Simulation summary

With DFT-PBEsol, we obtain for K2MnCl4Br2 in I4/mmm a me* of 0.65 mₑ.